Within r2SCAN+rVV10, TaBSe (Cmcm) is found to have a bulk modulus of 83 GPa. Within r2SCAN+U, Zn$_7$Mo$_6$O$_{24}$ (P$\bar{1}$) is found to have a bulk modulus of 49 GPa. Mg6TiO8 (Fm-3m) was studied in r²SCAN, where its bulk modulus equals 148 GPa. Sr2MnSbO6 (I4/m) was studied in r²SCAN, where its bulk modulus equals 151 GPa. Within r2SCAN+rVV10, Cs2ZnBr4 (Pnma) is found to have a bulk modulus of 15 GPa. Within r2SCAN+rVV10, Sr$_6$Ru$_3$O$_{14}$ (P3) is found to have a bulk modulus of 55 GPa. Within r²SCAN, Sn$_7$GeO$_{16}$ (Immm) is found to have a bulk modulus of 210 GPa. Within r²SCAN, F₄₀In₇Mg₈Ru (C2, #5) is found to have a bulk modulus of 93 GPa. Within r²SCAN, Y$_2$Co$_3$Ru$_3$B$_4$ (P2/m) is found to have a bulk modulus of 211 GPa. Within r²SCAN, Li$_3$RuO$_4$ (P2/c) is found to have a bulk modulus of 100 GPa. Within r²SCAN, Bi$_3$(Se$_2$O$_5$)(SeO$_3$)$_3$F (P2$_1$) is found to have a bulk modulus of 31 GPa. Ti$_2$V$_2$Ru (I4/mmm) was studied in r²SCAN, where its bulk modulus equals 148 GPa.